First-principles data

crystal  space group  theory  result
C10H15CaNO9P2  P-1, #2  r2SCAN+rVV10  2p-projected electron count per N site in the occupied bands 3.0; N 2p-band center vs. VBM (occupied states) -6.77 eV; 1s-projected electron count per H site in the occupied bands 0.6; H 1s-band center vs. VBM (occupied states) -5.46 eV
Ca2 Mg1 Pt3 Si4  P-4m2, #115  r2SCAN  5d-projected electron count per Pt site in the occupied bands 9.1; centroid of the occupied Pt 5d PDOS (EF = 0) -4.27 eV; 3p-projected electron count per Si site in the occupied bands 3.3; centroid of the occupied Si 3p PDOS (EF = 0) -3.44 eV
C5H11NO2S  P21  r2SCAN+rVV10  2p-projected electron count per N site in the occupied bands 3.9; N 2p-band center vs. VBM (occupied states) -7.57 eV; 3p-projected electron count per S site in the occupied bands 4.0; S 3p-band center vs. VBM (occupied states) -2.18 eV
Cu1 Ir1 Pd1 Ti1  F-43m, #216  r2SCAN  3d-projected electron count per Cu site in the occupied bands 9.7; centroid of the occupied Cu 3d PDOS (EF = 0) -2.70 eV
Ni3 Pt3 Zr2  Pmmm, #47  r2SCAN  4d-projected electron count per Zr site in the occupied bands 3.0; centroid of the occupied Zr 4d PDOS (EF = 0) -4.17 eV; 3d-projected electron count per Ni site in the occupied bands 8.9; centroid of the occupied Ni 3d PDOS (EF = 0) -2.42 eV; 5d-projected electron count per Pt site in the occupied bands 8.9; centroid of the occupied Pt 5d PDOS (EF = 0) -4.66 eV
Sr4LaY3Te8  R-3m  r2SCAN+rVV10  5d-projected electron count per La site in the occupied bands 2.3; 4f-projected electron count per La site in the occupied bands 0.2; centroid of the occupied La 4f PDOS (EF = 0) -2.54 eV; 4d-projected electron count per Y site in the occupied bands 2.1; 5s-projected electron count per Te site in the occupied bands 1.7; centroid of the occupied Te 5s PDOS (EF = 0) -12.45 eV
O6 Pd1 Sb2  P4_2/mnm, #136  r2SCAN  4d-projected electron count per Pd site in the occupied bands 8.4; Pd 4d-band center vs. VBM (occupied states) -2.38 eV; 5s-projected electron count per Sb site in the occupied bands 0.7; Sb 5s-band center vs. VBM (occupied states) -9.87 eV; 5p-projected electron count per Sb site in the occupied bands 1.1; Sb 5p-band center vs. VBM (occupied states) -6.46 eV
Ag1 Ba2 Bi1 O6  C2/m, #12  r2SCAN  6p-projected electron count per Bi site in the occupied bands 1.1; Bi 6p-band center vs. VBM (occupied states) -3.81 eV; 2p-projected electron count per O site in the occupied bands 5.1; O 2p-band center vs. VBM (occupied states) -1.65 eV
F6 K2 Pa1  P-62m, #189  r2SCAN  3p-projected electron count per K site in the occupied bands 6.0; K 3p-band center vs. VBM (occupied states) -14.20 eV; 6d-projected electron count per Pa site in the occupied bands 1.1; Pa 6d-band center vs. VBM (occupied states) -7.40 eV; 5f-projected electron count per Pa site in the occupied bands 1.6; Pa 5f-band center vs. VBM (occupied states) -2.44 eV
Ag1 Sn5 Sr2  I4mm, #107  r2SCAN  4d-projected electron count per Ag site in the occupied bands 9.8; centroid of the occupied Ag 4d PDOS (EF = 0) -5.05 eV; 5s-projected electron count per Sn site in the occupied bands 1.7; centroid of the occupied Sn 5s PDOS (EF = 0) -6.91 eV; 5p-projected electron count per Sn site in the occupied bands 2.9; centroid of the occupied Sn 5p PDOS (EF = 0) -2.52 eV
Co4 Ni2 V1  P1, #1  r2SCAN  3d-projected electron count per V site in the occupied bands 3.9; centroid of the occupied V 3d PDOS (EF = 0) -2.75 eV; 3d-projected electron count per Co site in the occupied bands 7.8; centroid of the occupied Co 3d PDOS (EF = 0) -2.79 eV; 3d-projected electron count per Ni site in the occupied bands 8.8; centroid of the occupied Ni 3d PDOS (EF = 0) -2.40 eV
Hf2 N6 U3 Zr1  C2/m, #12  r2SCAN  6d-projected electron count per U site in the occupied bands 2.0; centroid of the occupied U 6d PDOS (EF = 0) -3.47 eV; 5f-projected electron count per U site in the occupied bands 2.9; centroid of the occupied U 5f PDOS (EF = 0) -1.08 eV; 5d-projected electron count per Hf site in the occupied bands 2.2; centroid of the occupied Hf 5d PDOS (EF = 0) -4.27 eV
Br1 Ge1 O4 Pa1  C2/m, #12  r2SCAN  4p-projected electron count per Ge site in the occupied bands 0.9; Ge 4p-band center vs. VBM (occupied states) -5.11 eV; 2p-projected electron count per O site in the occupied bands 4.7; O 2p-band center vs. VBM (occupied states) -3.42 eV; 4p-projected electron count per Br site in the occupied bands 5.2; Br 4p-band center vs. VBM (occupied states) -1.39 eV
Ag2 Ca1 Zn9  R-3m, #166  r2SCAN  4d-projected electron count per Ag site in the occupied bands 9.9; centroid of the occupied Ag 4d PDOS (EF = 0) -4.96 eV; 3d-projected electron count per Zn site in the occupied bands 10; centroid of the occupied Zn 3d PDOS (EF = 0) -7.90 eV
YCrO4F  C2/m  r2SCAN  2p-projected electron count per F site in the occupied bands 5.6; F 2p-band center vs. VBM (occupied states) -2.21 eV
Ge1 Ru2 Zr1  Fm-3m, #225  r2SCAN  4p-projected electron count per Ge site in the occupied bands 2.7; Ge 4p-band center vs. VBM (occupied states) -4.85 eV